Calculated properties

[DD-PBE0 on HSE06 geometries] diamond cubic silicon in Fd3̄m, Zn at a substitutional site next to a Cr interstitial defect, charge 0, spin 2, about Cs symmetry, nucleus: Si with 4 Si at 2.33 to 2.36 Å, 4.86 Å from the atom with the most spin, mean of 2 alike: N↑ − N↓ in the atom's Voronoi cell = 0.015 electrons
[DD-PBE0 on HSE06 geometries] 4H-silicon carbide, Sc-for-Si substitution next to an O interstitial defect, 4H polytype, charge +1, spin 1, on the quasi-cubic site of Si, about C1 symmetry, nucleus: Si with 1 O at 1.68 Å and 3 C at 1.84 to 1.86 Å, 2.63 Å from the atom with the most spin (remark: the ground state is unsure): N↑ − N↓ in the atom's Voronoi cell = 0.013 electrons
[hybrid DFT (HSE06)] hexagonal lanthanum oxide in P3̄m1, F-for-O substitution next to a Zr-for-La substitution, charge +1, spin 1/2, on the O site with 6 La at a mean 2.73 Å, about C1 symmetry, nucleus: La with 7 O at 2.37 to 2.97 Å, 3.57 Å from the atom with the most spin: N↑ − N↓ in the atom's Voronoi cell = 0.067 electrons, p contribution to the site's PAW-sphere spin magnetisation = 0.003 electrons, integrated d spin density inside the atomic PAW sphere = 0.028 electrons, f-projected spin magnetization within the atom's PAW sphere = 0.008 electrons
[r2SCAN on HSE06 geometries] monoclinic hafnium oxide in P2₁/c, Lu-for-Hf substitution next to a Nb-for-Hf substitution, charge -1, spin 1/2, about C1 symmetry, nucleus: Hf with 7 O at 2.01 to 2.27 Å, 3.4 Å from the atom with the most spin: N↑ − N↓ in the atom's Voronoi cell = 0.008 electrons